optB88-vdW//r²SCAN+rVV10 run on bare TiN(100) surface, (2,4-dimethylpentadienyl)(ethylcyclopentadienyl)ruthenium adsorbed on a full inhibitor layer of ethanol (bound by EtOH → C2H5O* + ½ H2; 6.7 per nm²), 1.78 nm² cell (remark: not checked against measurements) finished: molecular adsorption energy (negative if bound) = -0.74 eV
r²SCAN+rVV10 run on clean W(110) surface, tetrakis(ethylmethylamido)hafnium adsorbed on a full inhibitor layer of acetylacetone (enol) (bound by Hacac → C5H7O2* + ½ H2; 2.7 per nm²), 1.48 nm² cell (remark: not checked against measurements) finished: molecular adsorption energy (negative if bound) = -0.90 eV
rev-vdW-DF2//r²SCAN+rVV10 run on clean Mo(110) surface, MoCl5 adsorbed on a full inhibitor layer of 1,3-dimethylimidazol-2-ylidene (bound by IMe → C5H7N2* + ½ H2; 2.6 per nm²), 1.54 nm² cell (remark: not checked against measurements) finished: molecular adsorption energy (negative if bound) = -2.76 eV
rev-vdW-DF2//r²SCAN+rVV10 run on clean Ru(0001) surface, (diisopropylamino)silane adsorbed on a full inhibitor layer of (dimethylamino)trimethylsilane (bound by SiMe3(NMe2) → SiC5H14N* + ½ H2; 1.9 per nm²), 1.57 nm² cell (remark: not checked against measurements) finished: molecular adsorption energy (negative if bound) = -0.49 eV
r²SCAN+rVV10 run on a-SiO2 (4.1 OH/nm²), tris(dimethylamino)silane adsorbed on a full inhibitor layer of (dimethylamino)trimethylsilane (bound by SiMe3(NMe2) + H* → SiC3H9* + C2H7N; 2.8 per nm²), less one molecule per cell,, 1.45 nm² cell (remark: not checked against measurements; one patch of a glass that a learned potential made; the slab has a lower form) finished: molecular adsorption energy (negative if bound) = -0.70 eV
HSE06-D3(BJ)//r²SCAN+rVV10 run on a-Al2O3 (7.2 OH/nm²), Mo(CO)6 adsorbed on a full inhibitor layer of benzotriazole (bound by benzotriazole + OH* → C6H4N3* + H2O; 3.6 per nm²), less one molecule per cell,, 1.11 nm² cell (remark: not checked against measurements; includes a rearrangement of the surface; one patch of a glass that a learned potential made; the slab has a lower form) finished: molecular adsorption energy (negative if bound) = -0.83 eV
HSE06-D3(BJ)//r²SCAN+rVV10 run on a-HfO2 (6.7 OH/nm²), bis(2,4-dimethylpentadienyl)ruthenium adsorbed, 1.19 nm² cell (remark: not checked against measurements; one patch of a glass that a learned potential made) finished: molecular adsorption energy (negative if bound) = -1.72 eV
optB88-vdW//r²SCAN+rVV10 run on Cu2O(100) surface bearing 5.6 bridging OH groups per nm², representing the native oxide of copper, (1-ethyl-1,4-cyclohexadiene)(ethylbenzene)ruthenium adsorbed, 1.43 nm² cell (remark: not checked against measurements; crowded by its periodic images) finished: molecular adsorption energy (negative if bound) = -1.23 eV
r²SCAN+rVV10 run on amorphous Si3N4 with 4.3 NH2 and 4.3 NH per nm², (cyclopentadienyl)tris(dimethylamido)hafnium adsorbed on a full inhibitor layer of 2,2,6,6-tetramethyl-3,5-heptanedione (enol) (bound by Hthd + NH2* → C11H19O2* + NH3; 1.7 per nm²), 1.16 nm² cell (remark: not checked against measurements; one patch of a glass that a learned potential made; the slab has a lower form) finished: molecular adsorption energy (negative if bound) = -0.74 eV
r²SCAN+rVV10 run on clean Cu(111) surface, RuO4 adsorbed on a full inhibitor layer of 1,2,4-triazole (bound by triazole → C2H2N3* + ½ H2; 5.4 per nm²), 1.48 nm² cell (remark: not checked against measurements; it binds more strongly between the inhibitors) finished: molecular adsorption energy (negative if bound) = -0.48 eV
optB88-vdW//r²SCAN+rVV10 run on clean Co(0001) surface, tetrakis(dimethylamido)hafnium adsorbed on a full inhibitor layer of aniline (bound by aniline → C6H6N* + ½ H2; 2.0 per nm²), less one molecule per cell,, 1.47 nm² cell (remark: not checked against measurements; it binds more strongly between the inhibitors) finished: molecular adsorption energy (negative if bound) = -1.34 eV
optB88-vdW//r²SCAN+rVV10 run on a-Ta2O5 (4.7 OH/nm²), HfCl4 adsorbed on a full inhibitor layer of butanethiol (bound by BuSH + OH* → C4H9S* + H2O; 3.1 per nm²), 1.27 nm² cell (remark: not checked against measurements; one patch of a glass that a learned potential made; the slab has a lower form) finished: molecular adsorption energy (negative if bound) = -1.43 eV
HSE06-D3(BJ)//r²SCAN+rVV10 run on amorphous TiO2 with 4.1 OH per nm², (1,3-cyclohexadiene)(p-cymene)ruthenium adsorbed, 1.46 nm² cell (remark: not checked against measurements; one patch of a glass that a learned potential made) finished: molecular adsorption energy (negative if bound) = -1.56 eV
r²SCAN+rVV10 run on OH-terminated a-MoO3 (4.1 OH/nm²) as a model for molybdenum native oxide, Mo(CO)6 adsorbed, 1.46 nm² cell (remark: not checked against measurements; one patch of a glass that a learned potential made) finished: molecular adsorption energy (negative if bound) = -0.72 eV
RPBE//r²SCAN+rVV10 run on bare C54-TiSi2(001), bis(cyclopentadienyl)dihydridomolybdenum adsorbed, 1.57 nm² cell (remark: not checked against measurements; the adsorbed molecule has a nearly broken bond; the slab has a lower form) finished: molecular adsorption energy (negative if bound) = -0.44 eV